DFT results

[DFT-PBE] NiH (Fm-3m), neutral H vacancy, 32-atom cell, H-rich (remark: doubtful: it includes the strain energy of another functional's geometry): formation energy = 0.03 eV
[MACE-MPA-0 (machine-learned potential)] NiAs-type PtSb, neutral interstitial B, 32-atom supercell, Sb-rich conditions: formation energy = 2.33 eV
[optB88-vdW] Ga2TeSe (P3m1), neutral Ga vacancy (site 1 of 8), 48-atom cell, from the pure elements (remark: doubtful: it includes the strain energy of another functional's geometry): formation energy = 2.60 eV
[PET-MAD-S 1.6 (machine-learned potential)] tantalum digermanide (P3212), neutral Ge-on-Ta antisite, 27-atom supercell, Ta-rich conditions: formation energy = 3.71 eV
[revPBE] Zn2HgSeTe2 (P3m1), neutral Zn-on-Hg antisite, 24-atom host supercell, chemical potentials taken from the elemental phases (remark: doubtful: it includes the strain energy of another functional's geometry): formation energy = -0.80 eV
[MACE-MPA-0 (machine-learned potential)] ordered InAs0.5Sb0.5 (R-3m), neutral As-on-Sb antisite, 28-atom host supercell, chemical potentials taken from the elemental phases: formation energy = -0.04 eV
[PET-OMat-S (machine-learned potential)] Ge5Si9 (Cm), neutral Ge-site vacancy (site 3 of 5), 42-atom supercell, Si-rich conditions: formation energy = 2.22 eV
[PET-OMat-S (machine-learned potential)] fcc gold, neutral single vacancy, 27-atom host supercell, chemical potentials taken from the elemental phases: formation energy = 0.24 eV; vs measured: Au (Fm-3m): vacancy formation energy 0.94 eV (monovacancy formation enthalpy, quenching)
[DFT (r2SCAN)] InAlAsSb (R3m), neutral Al-on-In antisite, 28-atom cell, from the pure elements (remark: doubtful: it includes the strain energy of another functional's geometry): formation energy = -0.22 eV
[PET-OMat-S (machine-learned potential)] Ta2NbN3 (P-6), neutral Ta-site vacancy (3-fold site), 36-atom host supercell, chemical potentials taken from the elemental phases: formation energy = 3.53 eV
[DFT-PBE] Ge5SiC2 (P3m1), neutral C vacancy (site 2 of 2), 32-atom cell, from the pure elements (remark: doubtful: it includes the strain energy of another functional's geometry): formation energy = -2.20 eV
[MACE-MPA-0 (machine-learned potential)] HfNbCN (R3m), neutral Hf-on-Nb antisite, 28-atom cell, from the pure elements: formation energy = -1.28 eV
[DFT-PBEsol] ordered Si0.5Ge2.5N4 (Cc), neutral Si-on-Ge antisite (site 1 of 5), 28-atom host supercell, chemical potentials taken from the elemental phases: formation energy = -2.31 eV
[DFT-PBE] copper zinc tin sulphide (I-4), neutral interstitial H, 32-atom host supercell, chemical potentials taken from the elemental phases: formation energy = 1.17 eV
[PET-OMAD-S (machine-learned potential)] ordered Si0.5Sn0.25Ge0.25 (Pmm2), neutral Si-site vacancy (next to 4 Sn), 24-atom host supercell, chemical potentials taken from the elemental phases: formation energy = 1.14 eV
[r2SCAN+rVV10] Sc2InAlN4 (Pmm2), neutral N-site vacancy (site 1 of 4), 32-atom host supercell, chemical potentials taken from the elemental phases (remark: doubtful: it includes the strain energy of another functional's geometry): formation energy = 3.21 eV
[SevenNet-0 (machine-learned potential)] ordered Ga0.125Al0.875As (C2/m), neutral Al self-interstitial, 32-atom host supercell, chemical potentials taken from the elemental phases: formation energy = 1.11 eV
[DFT (r2SCAN)] PtCuAl4 (I422), neutral Al-on-Pt antisite, 24-atom host supercell, chemical potentials taken from the elemental phases: formation energy = 2.56 eV
[r2SCAN+D4] LiAlSi (P4/nmm), neutral Li-on-Si antisite, 24-atom host supercell, chemical potentials taken from the elemental phases (remark: doubtful: it includes the strain energy of another functional's geometry): formation energy = 1.03 eV
[DFT (LDA)] kesterite copper zinc silicon selenide, neutral Zn-on-Si antisite, 32-atom host supercell, chemical potentials taken from the elemental phases (remark: doubtful: it includes the strain energy of another functional's geometry): formation energy = 0.58 eV
[SevenNet-l3i5+D3(BJ) (machine-learned potential)] Zr3S2Se4 (P-3m1), neutral Se-on-Zr antisite (next to 6 Se), 36-atom host supercell, chemical potentials taken from the elemental phases: formation energy = 4.67 eV
[MACE-MPA-0 (machine-learned potential)] PbZrTe3 (R3m), neutral Te vacancy (site 3 of 3), 35-atom cell, from the pure elements (remark: doubtful: it includes the strain energy of another functional's geometry): formation energy = 0.59 eV
[WC] YScGaN3 (P3m1), neutral N-site vacancy (next to 3 Sc and 3 Y), 24-atom host supercell, chemical potentials taken from the elemental phases (remark: doubtful: it includes the strain energy of another functional's geometry): formation energy = 4.71 eV
[rev-vdW-DF2] TiTaSi4 (Amm2), neutral Si-site vacancy (site 2 of 4), 30-atom host supercell, chemical potentials taken from the elemental phases (remark: doubtful: it includes the strain energy of another functional's geometry): formation energy = -0.54 eV
[PET-OMat-S+D3(BJ) (machine-learned potential)] Pb2SnBr2I4 (P3m1), neutral I vacancy (site 2 of 4), 36-atom cell, from the pure elements: formation energy = 2.58 eV
[DFT (LDA)] MgCu2-type Pt2Y, neutral interstitial N, 24-atom supercell, Y-rich conditions: formation energy = 0.67 eV
[DFT-PBEsol] ordered Ga0.8Al0.2As (R3m), neutral Al-on-Ga antisite (site 3 of 4), 40-atom host supercell, chemical potentials taken from the elemental phases (remark: doubtful): formation energy = -0.23 eV
[SevenNet-0 (machine-learned potential)] PtCuSn2 (P-6m2), neutral Sn vacancy (next to 6 Pt), 32-atom cell, from the pure elements: formation energy = 2.07 eV
[DFT-PBEsol] ordered PbS0.5Se0.5 (R-3m), neutral Se-site vacancy, 52-atom host supercell, chemical potentials taken from the elemental phases (remark: doubtful): formation energy = 2.07 eV
[DFT (r2SCAN)] Zr5CuSn3 (P63/mcm), neutral Cu self-interstitial, 36-atom host supercell, chemical potentials taken from the elemental phases: formation energy = 2.11 eV
[DFT-PBEsol] insoluble anhydrite (anhydrous calcium sulfate), neutral O-site vacancy (site 1 of 2), 48-atom host supercell, chemical potentials taken from the elemental phases: formation energy = 3.09 eV
[LAK] SnPS3 (Pc), neutral Sn-site vacancy (9-fold site), 40-atom host supercell, chemical potentials taken from the elemental phases (remark: doubtful: it includes the strain energy of another functional's geometry): formation energy = 2.58 eV